the (100) 180° domain wall in tetragonal BaTiO3 (with a and b clamped to SrTiO3) was studied in r2SCAN+rVV10 (remark: this method missed its lab check), where its δ_DW (2ξ of tanh profile) equals 2.2 angstrom.
Within r2SCAN+rVV10, the 180° domain wall on (110) in tetragonal KNbO3 (at -3% biaxial strain across the polar axis) (remark: this method missed its lab check) is found to have a δ_DW (2ξ of tanh profile) of 2.9 angstrom.
Within GGA-PBEsol, the 180° domain wall on (100) in tetragonal PbTiO3 (held at its room-temperature lattice) (remark: the same calculation in r2SCAN+rVV10 missed its lab check) is found to have a δ_DW (2ξ of tanh profile) of 3.5 angstrom.
the 180-degree domain wall on (10-10) in R3c-phase LiNbO3 (X wall, +2% biaxial strain perpendicular to the polar axis) was studied in GGA-PBEsol, where its δ_DW (2ξ of tanh profile) equals 2.2 angstrom.